Computed values

Cu2Pd6Fe (C2/m, monoclinic) was studied in r²SCAN, where its ρλ along the worst axis equals 17.8 ×10⁻¹⁶ Ω m² and its current spin polarization equals 55 %.

Within r²SCAN, GaZn2Au4Ca (R-3m, rhombohedral) is found to have a modulus of rigidity of 13.4 GPa, an elastic modulus of 38.0 GPa, a transverse contraction ratio of 0.42, a density of 11.4 g/cm^3, an incompressibility K of 71.3 GPa and a Ranganathan–Ostoja-Starzewski anisotropy index of 4.9.